| formula | space group | functional | result |
|---|---|---|---|
| CuAlGeTe4 | I-4 | r2SCAN+rVV10 | electron DOS effective mass 0.41 m_e; effective density of states in the conduction band at 300 K 6.6e+18 cm^-3; energy separation to the next conduction band 1.36 eV; effective mass of holes 0.42 m_e; m*_DOS,h 1.1 m_e; Nv at 300 K 2.9e+19 cm^-3 |
| monoclinic BaFeO7P2 | P21/c | r2SCAN+U | electron DOS effective mass 25 m_e; effective density of states in the conduction band at 300 K 3.2e+21 cm^-3; energy distance to the next-lowest conduction band with the same spin orientation 0.00 eV; m*_DOS,h 27 m_e; Nv at 300 K 3.6e+21 cm^-3; spacing between the uppermost valence band and the next one of like spin 0.00 eV |
| monoclinic As2CaO6Pb2 | C2/m | r2SCAN | electron DOS effective mass 1.0 m_e; effective density of states in the conduction band at 300 K 2.7e+19 cm^-3; energy separation to the next conduction band 0.53 eV; effective mass of holes 0.92 m_e; m*_DOS,h 1.6 m_e; Nv at 300 K 4.9e+19 cm^-3 |
| triclinic GdNaP2S6 | P-1 | r2SCAN | electron DOS effective mass 21 m_e; effective density of states in the conduction band at 300 K 2.4e+21 cm^-3; energy distance to the next-lowest conduction band with the same spin orientation 0.00 eV; exchange splitting between the conduction band minima of the two spin channels 0.26 eV; effective mass of holes 2.1 m_e; m*_DOS,h 3.3 m_e |
| trigonal magnesium indium selenide (Mg2In2Se5) | P-3m1 | r2SCAN+rVV10 | electron DOS effective mass 0.15 m_e; effective density of states in the conduction band at 300 K 1.4e+18 cm^-3; energy separation to the next conduction band 0.94 eV; effective mass of holes 2.0 m_e; m*_DOS,h 5.9 m_e; Nv at 300 K 3.6e+20 cm^-3 |
| triclinic Cs2F6IRb | P-1 | r2SCAN | electron DOS effective mass 3.3 m_e; effective density of states in the conduction band at 300 K 1.5e+20 cm^-3; energy separation to the next conduction band 0.13 eV; effective mass of holes 7.4 m_e; m*_DOS,h 9.2 m_e; Nv at 300 K 7e+20 cm^-3 |
| triclinic CoMgO7P2 | P-1 | r2SCAN+U | electron DOS effective mass 25 m_e; effective density of states in the conduction band at 300 K 3.2e+21 cm^-3; energy distance to the next-lowest conduction band with the same spin orientation 0.01 eV; effective mass of holes 16 m_e; m*_DOS,h 16 m_e; Nv at 300 K 1.7e+21 cm^-3 |
| NdP3O9·3H2O | P-6 | r2SCAN | electron DOS effective mass 0.53 m_e; effective density of states in the conduction band at 300 K 9.7e+18 cm^-3; energy separation to the next conduction band 1.33 eV; effective mass of holes 14 m_e; m*_DOS,h 21 m_e; Nv at 300 K 2.3e+21 cm^-3 |
| AgRuF5 | C2/c | r2SCAN | electron DOS effective mass 25 m_e; effective density of states in the conduction band at 300 K 3.1e+21 cm^-3; energy distance to the next-lowest conduction band with the same spin orientation 0.26 eV; effective mass of holes 9.4 m_e; m*_DOS,h 16 m_e; Nv at 300 K 1.7e+21 cm^-3 |
| MnH2I5 | P1 | r2SCAN+U+rVV10 | electron DOS effective mass 3.4 m_e; effective density of states in the conduction band at 300 K 1.6e+20 cm^-3; energy distance to the next-lowest conduction band with the same spin orientation 2.68 eV; effective mass of holes 2.6 m_e; m*_DOS,h 5.2 m_e; Nv at 300 K 3e+20 cm^-3 |
| trigonal lithium iridium silver hydride (Li2IrAgH6) | P-3m1 | r2SCAN | electron DOS effective mass 1.1 m_e; effective density of states in the conduction band at 300 K 2.9e+19 cm^-3; energy separation to the next conduction band 2.09 eV; effective mass of holes 0.95 m_e; m*_DOS,h 1.6 m_e; Nv at 300 K 4.9e+19 cm^-3 |
| cubic IMoSe | F-43m | r2SCAN | electron DOS effective mass 1.6 m_e; effective density of states in the conduction band at 300 K 5.2e+19 cm^-3; energy separation to the next conduction band 0.52 eV; effective mass of holes 13 m_e; m*_DOS,h 18 m_e; Nv at 300 K 2e+21 cm^-3 |
| Hg2SbF5 | P1 | r2SCAN+rVV10 | electron DOS effective mass 2.5 m_e; effective density of states in the conduction band at 300 K 9.9e+19 cm^-3; energy separation to the next conduction band 2.02 eV; effective mass of holes 1.2 m_e; m*_DOS,h 2.7 m_e; Nv at 300 K 1.1e+20 cm^-3 |
| BaLaAgS3 | Pnma | r2SCAN+rVV10 | electron DOS effective mass 0.89 m_e; effective density of states in the conduction band at 300 K 2.1e+19 cm^-3; energy separation to the next conduction band 0.19 eV; effective mass of holes 1.3 m_e; m*_DOS,h 1.5 m_e; Nv at 300 K 4.6e+19 cm^-3 |
| SrCuCrSe3 | P21/m | r2SCAN | electron DOS effective mass 5.2 m_e; effective density of states in the conduction band at 300 K 3e+20 cm^-3; energy distance to the next-lowest conduction band with the same spin orientation 0.00 eV; effective mass of holes 0.90 m_e; m*_DOS,h 2.3 m_e; Nv at 300 K 8.7e+19 cm^-3 |
| RbGd2CuSeS3 | Cmcm | r2SCAN | electron DOS effective mass 1.3 m_e; effective density of states in the conduction band at 300 K 3.6e+19 cm^-3; energy distance to the next-lowest conduction band with the same spin orientation 0.00 eV; effective mass of holes 0.97 m_e; m*_DOS,h 1.6 m_e; Nv at 300 K 4.9e+19 cm^-3 |
| ZnCrSF5 | P1 | r2SCAN+U | electron DOS effective mass 8.4 m_e; effective density of states in the conduction band at 300 K 6.2e+20 cm^-3; energy distance to the next-lowest conduction band with the same spin orientation 1.30 eV; exchange splitting between the conduction band minima of the two spin channels 0.02 eV; effective mass of holes 16 m_e; m*_DOS,h 10 m_e |
| triclinic CuGe4O12Yb2 | P-1 | r2SCAN | electron DOS effective mass 20 m_e; effective density of states in the conduction band at 300 K 2.2e+21 cm^-3; energy distance to the next-lowest conduction band with the same spin orientation 0.05 eV; exchange splitting between the conduction band minima of the two spin channels 1.25 eV; effective mass of holes 3.6 m_e; m*_DOS,h 3.9 m_e |
| InGaF4 | C2/m | r2SCAN | electron DOS effective mass 0.79 m_e; effective density of states in the conduction band at 300 K 1.8e+19 cm^-3; energy separation to the next conduction band 0.78 eV; effective mass of holes 2.6 m_e; m*_DOS,h 4.9 m_e; Nv at 300 K 2.7e+20 cm^-3 |
| monoclinic hafnium titanium cobalt antimonide (HfTiCo2Sb2) | Pm | r2SCAN | electron DOS effective mass 3.8 m_e; effective density of states in the conduction band at 300 K 1.9e+20 cm^-3; energy separation to the next conduction band 0.00 eV; effective mass of holes 1.5 m_e; m*_DOS,h 4.4 m_e; Nv at 300 K 2.3e+20 cm^-3 |
| triclinic C14H17IO3 | P-1 | r2SCAN+rVV10 | electron DOS effective mass 10 m_e; effective density of states in the conduction band at 300 K 8.1e+20 cm^-3; energy separation to the next conduction band 0.00 eV; effective mass of holes 15 m_e; m*_DOS,h 11 m_e; Nv at 300 K 9.2e+20 cm^-3 |
| monoclinic C16H16N2O4Zn | P2/c | r2SCAN+rVV10 | electron DOS effective mass 4.7 m_e; effective density of states in the conduction band at 300 K 2.6e+20 cm^-3; energy separation to the next conduction band 0.00 eV; m*_DOS,h 23 m_e; Nv at 300 K 2.8e+21 cm^-3; energy separation between the two highest valence bands 0.00 eV |
| trigonal thallium rhenium fluoride (Tl2ReF6) | P-3m1 | r2SCAN | electron DOS effective mass 16 m_e; effective density of states in the conduction band at 300 K 1.7e+21 cm^-3; energy distance to the next-lowest conduction band with the same spin orientation 0.00 eV; effective mass of holes 27 m_e; m*_DOS,h 24 m_e; Nv at 300 K 2.9e+21 cm^-3 |
| orthorhombic barium calcium zinc selenide (BaCaZnSe3) | Cmcm | r2SCAN+rVV10 | electron DOS effective mass 0.50 m_e; effective density of states in the conduction band at 300 K 8.8e+18 cm^-3; energy separation to the next conduction band 0.30 eV; effective mass of holes 0.84 m_e; m*_DOS,h 1.0 m_e; Nv at 300 K 2.6e+19 cm^-3 |